Computed values

TiO2 in the rutile structure with Ti partially replaced by Ga and Ta (1 and 1, respectively, in 8 formula units) (most stable arrangement identified, unstressed, Cm (No. 8), ideal rutile frame with a ≤ b, mechanically clamped monodomain at 0 K) was studied in r²SCAN+rVV10 with PBEsol's Born charges and ε∞ (remark: this method missed its lab check; the cell is polar, so this may be a frozen ferroelectric's response; undoped rutile TiO2 comes out much too soft), where its mean static permittivity equals 130, its static permittivity along a equals 144, its static permittivity along b equals 144 and its static permittivity along c equals 102.